Computed values

Al1 Fe3 K4 O8 in Cc
functional: r2SCAN+U
volumetric mass density: 3.32 g/cc
energy relative to competing phases: 42 meV/atom